Calculated properties

| Compound | Functional | Result |
|---|---|---|
| Ti$_2$GaN(0001) grown on KLuS$_2$(0001) | r2SCAN+rVV10 | smallest cross-interface atomic separation 3.61 Å; interface dipole potential 2.98 eV |
| Au(111) grown on hexagonal CdSe(0001)A | r2SCAN+rVV10 | smallest cross-interface atomic separation 2.89 Å; interface dipole potential 0.405 eV |
| Ca$_2$Ta$_2$O$_7$(100) grown on SiO$_2$(001) (P4$_1$2$_1$2) | r2SCAN+rVV10 | smallest cross-interface atomic separation 1.60 Å; interface dipole potential -2.55 eV |
| NbIr(101) grown on SrCaGe(001) | r2SCAN+rVV10 | smallest cross-interface atomic separation 2.56 Å; interface dipole potential 2.00 eV |
| TiN(100) grown on NaRhO$_2$(10$\bar{1}$4) | r2SCAN+rVV10 | smallest cross-interface atomic separation 2.07 Å; interface dipole potential 0.628 eV |
| PtSe$_2$(0001) grown on Bi$_2$O$_2$S(110) | r2SCAN+rVV10 | smallest cross-interface atomic separation 3.32 Å; interface dipole potential 0.346 eV |
| CrSb(10$\bar{1}$0) grown on GaP(100) | r2SCAN+rVV10 | smallest cross-interface atomic separation 2.37 Å |
| Zr$_3$O(0001) grown on Mg$_3$NF$_3$(100) | r2SCAN+rVV10 | smallest cross-interface atomic separation 2.20 Å; interface dipole potential 2.11 eV |